First-principles data

optB88-vdW//r2SCAN+rVV10 run on TiN(100) (clean surface), tris(methylcyclopentadienyl)yttrium adsorbed on a full inhibitor layer of aniline (bound by aniline → C6H6N* + ½ H2; 4.5 per nm²), slab cell with a surface area of 1.78 nm² (remark: not checked against measurements) finished: E_ads of the molecule (negative = bound) = -0.76 eV
HSE06-D3(BJ)//r2SCAN+rVV10 run on chlorinated monoclinic HfO2(-111), with 2.3 terminal Cl and 6.9 bridging Cl per nm², tetrakis(dimethylamido)hafnium adsorbed, 1.31 nm² cell (remark: not checked against measurements; includes the strain of a crowded layer) finished: E_ads of the molecule (negative = bound) = -0.92 eV
ωB97M-V//r2SCAN+rVV10 run on amorphous SiO2 with 4.1 OH per nm², tris(cyclopentadienyl)lanthanum adsorbed on a full inhibitor layer of (dimethylamino)trimethylsilane (bound by SiMe3(NMe2) + H* → SiC3H9* + C2H7N; 2.8 per nm²), less one molecule per cell,, 1.45 nm² cell (remark: not checked against measurements; one patch of a glass that a learned potential made; the slab has a lower form) finished: E_ads of the molecule (negative = bound) = -1.20 eV